Q: What does PBEsol+U give for substitutional F on the Cl site (FCl) (3-fold site) in Na2Mn3Cl8 (space group R-3m) (1 in 16)?
A: The cell spin magnetic moment is 30 Bohr magnetons and the maximum site-projected spin moment is 4.745 Bohr magnetons.

Task: estimate the HISS+SOC result for the Mg2HfO4(100) surface (space group C2/m) (5.3 Å film).
Answer: electron affinity χ 1.45 eV

Q: What does BEEF-vdW give for a neutral Y vacancy (VY) in Y3NiZn2Al3 (space group P-62m) (27-atom cell)?
A: The electronic density of states near the Fermi level (within about 0.4 eV) is 0.697 states/eV per atom.

Q: What does DFT (LDA) give for Sn substituting for Ga (site 4 of 6) in Ga6Te3SeS2 (space group Cm) (1 in 18) (remark: doubtful: it includes the strain energy of another functional's geometry)?
A: The ΔE_sub is 1.11 eV.

Task: estimate the hybrid DFT (HSE06) result for Fe6BSiGe (space group P-6).
Answer: electronic density of states near the Fermi level (within about 0.4 eV) 0.267 states/eV per atom, spin polarization ratio near the Fermi energy -41.35 % and maximum site-projected spin moment 2.679 Bohr magnetons

Q: What does DFT (r2SCAN) give for a neutral N interstitial in Au8CuGe2 (space group C2/m) (33-atom cell)?
A: The maximum change in position of a host atom is 0.732 Å.

Q: What does DFT (r2SCAN) give for V substituting for Zn (site 3 of 3) in alpha-Zn3P2 (space group P42/nmc) (1 in 24)?
A: The lattice parameter a is 8.026 Å, the unit-cell parameter c is 11.35 Å, the mean distance between the dopant and its 3 nearest neighbours is 2.461 Å and the atomic volume change ΔΩ/Ω0 is -0.019 %.

Task: estimate the rev-vdW-DF2 result for the MgAuZn2(100) surface (space group I-4m2) (12.2 Å film) (remark: doubtful: it includes the strain energy of another functional's geometry).
Answer: surface energy 1.02 J m⁻²